DFT results

compound; theory; remark; thermochemical threshold at 0 K [eV]
gas-phase DEA reaction AlCl(AsH3) + e⁻ → Al(AsH3) + Cl⁻; ωB97M-V//ωB97X-D3(BJ); not checked against measurements; 1.63